Calculated properties

compound & space group & functional & remark & enthalpy of mixing ΔH$_{mix}$ from the Fm$\bar{3}$m end members RbBr and CsBr [meV/atom] \\
\hline
ordered Cs$_{0.25}$Rb$_{0.75}$Br & Pm$\bar{3}$m, cubic & r2SCAN0 & doubtful: it includes the strain energy of another functional's geometry & 10.72 \\